Computed values

* amorphous InGaZnO4, O atom (bonded to 3 In and 1 Zn; 2.37 Å from the defect) at interstitial H (charge +1; as a hydroxyl; nearest metals Ga at 2.4 Å, In at 2.5 Å, In at 2.7 Å, In at 2.9 Å and In at 3.0 Å): DFT (r2SCAN) (remark: not checked against measurements; a learned potential made the glass; without the cell's charged background, about 0.2 eV higher per unit of positive charge; with the core hole its sign may differ) initial-state O 1s binding-energy shift (relative to its element's mean in the defect-free film) -0.17 eV, initial-state O 1s binding-energy shift (relative to the same atom without the defect) 0.14 eV